* H + Bi system (two neutral atoms in free space), lowest electronic state found, positive if the Bi end is positive: scalar-relativistic r2SCAN dipole moment μ at an interatomic distance of 1.3 Å -0.55 D, dipole moment μ at an interatomic distance of 1.4 Å -0.31 D, dipole moment μ at an interatomic distance of 1.5 Å -0.06 D
* tetragonal Al3 Ti1 in I4/mmm, one O atom captured by the Al monovacancy, the lowest of the inequivalent Al sites, O next to 2 Al and 2 Ti, including the vacancy's formation, O taken from H2O with release of H2, removed Al referred to the pure element: r2SCAN+rVV10 on rescaled r2SCAN geometries (remark: not checked against measurements) solution energy without ZPE correction 1.38 eV, solution energy including r2SCAN zero-point energy 1.15 eV
* BN in F-43m, B on N's site, charge -2, atom: N with 4 B at 1.52 to 1.60 Å, 2.6 Å from the defect: HSE06 ΔSCF on r2SCAN geometries (remark: such values missed their lab check) N 1s core-level binding energy shift from the defect-free crystal -1.65 eV
* the aqueous cleavage of the Si-N bond of Si(NH2)3-NH2 (a cluster model of silicon nitride) by water (helped by NH4⁺), 3 further explicit waters, etchant at 1 mol/L, an alternative to the lowest path found, associative path: ωB97M-V/C-PCM//B3LYP-D4 (remark: this method missed its lab check; ωB97M-V's Si-N barriers are far below those from measured etch rates) largest free energy barrier at 25 °C measured from the reactants or any preceding minimum 53.5 kJ mol⁻¹